DFT results

Compound  System  Theory  Remark  Isotropic ¹³C hyperfine coupling a [MHz]  Axial ¹³C hyperfine coupling b (A∥ = a + 2b) [MHz]
diamond (carbon)  Cd on a lattice site (Cd_C), charge 0, spin 1, about C3v symmetry, nucleus: C with 3 C at 1.49 Å and 1 Cd at 1.89 Å, 3.15 Å from the atom with the most spin  r2SCAN on HSE06 geometries  in a test radical the isotropic part was over 25% off the all-electron value  -3.83  -0.79